DFT results

Formula  System  Method  Remark  Absolute IR intensity A per cell (E-field perpendicular to the surface) [km/mol]
amorphous SiO2 with 4.1 OH per nm²  band of the antisymmetric C-H stretch of CH3 bonded to N (the 2nd highest in wavenumber of 3 such; one mode per cell) at the reacting site after the step O-H* + O-Hf(C5H5)(NMe2)2* → (O)2Hf(C5H5)(NMe2)* + HNMe2 (earlier: HfCp(NMe2)3 binds at O-H and loses NMe2 as HNMe2), 1.5 nm² cell  rev-vdW-DF2  not checked against measurements; one small patch, and a learned potential made the glass; the product may have lower forms  5.6
clean 2×1-reconstructed Si(001) surface  band of the scissor of GeH2 bonded to Ge and Si (mixed with the scissor of GeH2 bonded to Ge; one mode per cell) at the reacting site after the step Ge2H6(g) → Ge2H5* + H* (at neighbouring atoms of two dimers in one row (bare Si and bare Si)), 2.4 nm² cell  GGA-PBEsol  not checked against measurements; the product may have lower forms  31